Calculated properties

orthorhombic V₁₂Pt₃Al (Pmmm, no. 47) / r2SCAN / 3d-projected electron count per V site in the occupied bands: 4.0 / DOS-weighted average of E − EF over occupied V 3d states: -1.77 eV / 5d-projected electron count per Pt site in the occupied bands: 8.7 / DOS-weighted average of E − EF over occupied Pt 5d states: -4.96 eV / 3p-projected electron count per Al site in the occupied bands: 2.6 / DOS-weighted average of E − EF over occupied Al 3p states: -2.89 eV
hexagonal Ba₁₀Al₃Ge₇ (P6₃/mcm, no. 193) / r2SCAN / 4p-projected electron count per Ge site in the occupied bands: 3.9 / DOS-weighted average of E − EF over occupied Ge 4p states: -1.36 eV
Y4PdIn3 (P4/mmm) / r2SCAN / 5p-projected electron count per In site in the occupied bands: 2.3 / DOS-weighted average of E − EF over occupied In 5p states: -2.19 eV
monoclinic ZnVCl₄ (P2/m, no. 10) / r2SCAN+U+rVV10 / 3d-projected electron count per Zn site in the occupied bands: 10 / band center ε_3d − E_VBM of occupied Zn states: -6.84 eV / 3d-projected electron count per V site in the occupied bands: 3.6 / band center ε_3d − E_VBM of occupied V states: -0.88 eV / 3p-projected electron count per Cl site in the occupied bands: 5.6 / band center ε_3p − E_VBM of occupied Cl states: -3.76 eV
monoclinic LaAuOSe (P2₁, no. 4) / r2SCAN+rVV10 / 2p-projected electron count per O site in the occupied bands: 4.7 / band center ε_2p − E_VBM of occupied O states: -3.15 eV / 4p-projected electron count per Se site in the occupied bands: 4.6 / band center ε_4p − E_VBM of occupied Se states: -2.44 eV
W2MoMnB4 (Pmm2) / r2SCAN / 5d-projected electron count per W site in the occupied bands: 4.9 / DOS-weighted average of E − EF over occupied W 5d states: -4.11 eV / 4d-projected electron count per Mo site in the occupied bands: 5.2 / DOS-weighted average of E − EF over occupied Mo 4d states: -4.00 eV / 3d-projected electron count per Mn site in the occupied bands: 5.7 / DOS-weighted average of E − EF over occupied Mn 3d states: -2.98 eV
trigonal La₂MgCu₃ (P-3m1, no. 164) / r2SCAN / 5d-projected electron count per La site in the occupied bands: 2.7 / DOS-weighted average of E − EF over occupied La 5d states: -1.94 eV / 4f-projected electron count per La site in the occupied bands: 0.2 / DOS-weighted average of E − EF over occupied La 4f states: -1.70 eV / 3d-projected electron count per Cu site in the occupied bands: 9.7 / DOS-weighted average of E − EF over occupied Cu 3d states: -3.02 eV
monoclinic YTi₂TaO₈ (C2/m, no. 12) / r2SCAN / 2p-projected electron count per O site in the occupied bands: 4.9 / band center ε_2p − E_VBM of occupied O states: -2.57 eV
hexagonal Hf₃PdAl₃Ge₂ (P-62m, no. 189) / r2SCAN / 5d-projected electron count per Hf site in the occupied bands: 3.2 / DOS-weighted average of E − EF over occupied Hf 5d states: -2.71 eV / 4d-projected electron count per Pd site in the occupied bands: 9.2 / DOS-weighted average of E − EF over occupied Pd 4d states: -4.87 eV / 3p-projected electron count per Al site in the occupied bands: 2.2 / DOS-weighted average of E − EF over occupied Al 3p states: -4.18 eV
rhombohedral K₂PtNp₃O₁₂ (R-3m, no. 166) / r2SCAN+U / 5f-projected electron count per Np site in the occupied bands: 3.5 / band center ε_5f − E_VBM of occupied Np states: -1.91 eV / 2p-projected electron count per O site in the occupied bands: 4.6 / band center ε_2p − E_VBM of occupied O states: -2.74 eV
hexagonal RbPbIO₆ (P6₃22, no. 182) / r2SCAN / 4p-projected electron count per Rb site in the occupied bands: 6.0 / band center ε_4p − E_VBM of occupied Rb states: -7.82 eV / 6s-projected electron count per Pb site in the occupied bands: 1.0 / band center ε_6s − E_VBM of occupied Pb states: -6.85 eV / 6p-projected electron count per Pb site in the occupied bands: 0.9 / band center ε_6p − E_VBM of occupied Pb states: -3.44 eV
monoclinic C₂H₈Co₃O₁₀S₂ (P2₁/c, no. 14) / r2SCAN+rVV10 / 2p-projected electron count per O site in the occupied bands: 5.0 / band center ε_2p − E_VBM of occupied O states: -5.39 eV / 3p-projected electron count per S site in the occupied bands: 1.3 / band center ε_3p − E_VBM of occupied S states: -8.61 eV
CaCu3S3 (R-3) / r2SCAN / 3d-projected electron count per Cu site in the occupied bands: 9.7 / DOS-weighted average of E − EF over occupied Cu 3d states: -2.22 eV / 3p-projected electron count per S site in the occupied bands: 5.1 / DOS-weighted average of E − EF over occupied S 3p states: -3.73 eV
cubic V₆PdPt (Pm-3, no. 200) / r2SCAN / 3d-projected electron count per V site in the occupied bands: 3.9 / DOS-weighted average of E − EF over occupied V 3d states: -1.72 eV / 4d-projected electron count per Pd site in the occupied bands: 9.1 / DOS-weighted average of E − EF over occupied Pd 4d states: -4.45 eV / 5d-projected electron count per Pt site in the occupied bands: 8.8 / DOS-weighted average of E − EF over occupied Pt 5d states: -4.82 eV
hexagonal La₃AgAl₃Ge₂ (P-62m, no. 189) / r2SCAN / 3p-projected electron count per Al site in the occupied bands: 2.1 / DOS-weighted average of E − EF over occupied Al 3p states: -2.78 eV / 4s-projected electron count per Ge site in the occupied bands: 1.3 / DOS-weighted average of E − EF over occupied Ge 4s states: -8.38 eV / 4p-projected electron count per Ge site in the occupied bands: 2.8 / DOS-weighted average of E − EF over occupied Ge 4p states: -2.31 eV
orthorhombic LaNi₃Cu₂ (Cmmm, no. 65) / r2SCAN / 5d-projected electron count per La site in the occupied bands: 2.5 / DOS-weighted average of E − EF over occupied La 5d states: -2.86 eV / 4f-projected electron count per La site in the occupied bands: 0.2 / DOS-weighted average of E − EF over occupied La 4f states: -1.84 eV / 3d-projected electron count per Ni site in the occupied bands: 8.9 / DOS-weighted average of E − EF over occupied Ni 3d states: -1.54 eV